CuGaF5 (Immm) by r2SCAN meta-GGA => shortest Cu–F bond length 1.83 Å, shortest Ga–F bond length 1.85 Å